Computed values

clean (110) facet of W, reaction Hf(NMe2)4 → Hf(NMe2)3* + NMe2* (Hf(NMe2)4 = tetrakis(dimethylamido)hafnium) at a full inhibitor layer of C6H6 (bound by C6H6 → C6H5* + ½ H2; 2.7 per nm²), 1.48 nm² cell, gas at 10 Pa by transition-state theory on r²SCAN+rVV10 (remark: not checked against measurements; from a constrained structure, not a true saddle; the inhibitors move aside, over an unknown barrier; with estimated vibrations) → log10 A (s⁻¹), reaction from the adsorbed state, 250 °C 8.2, log10(k/s⁻¹) from the adsorbed state at 250 °C -20.0
amorphous SiO2 with 4.1 OH per nm², reaction [C2F3O2]* + MoO2Cl2 → Cl* + [C2F3O2]MoO2Cl at a full inhibitor layer of CF3COOH (bound by CF3COOH + OH* → C2O2F3* + H2O; 3.4 per nm²), 1.45 nm² cell, gas at 10 Pa by transition-state theory on r²SCAN+rVV10 (remark: not checked against measurements; one patch of a glass that a learned potential made; the slab has a lower form; with estimated vibrations) → log10 A (s⁻¹), reaction from the adsorbed state, 400 °C 11.6, log10(k/s⁻¹) from the adsorbed state at 400 °C -1.3
clean (0001) facet of Ru, reaction [C2H3O2]* + Hf(NEtMe)4 → NEtMe* + [C2H3O2]Hf(NEtMe)3* (Hf(NEtMe)4 = tetrakis(ethylmethylamido)hafnium) at a full inhibitor layer of acetic acid (bound by AcOH → C2H3O2* + ½ H2; 7.6 per nm²), 1.57 nm² cell, gas at 10 Pa by transition-state theory on r²SCAN+rVV10 (remark: not checked against measurements; a surface atom is drawn up, over an unknown barrier; from a constrained structure, not a true saddle; with estimated vibrations) → log10 A (s⁻¹), reaction from the adsorbed state, 250 °C 9.7, log10(k/s⁻¹) from the adsorbed state at 250 °C -50.6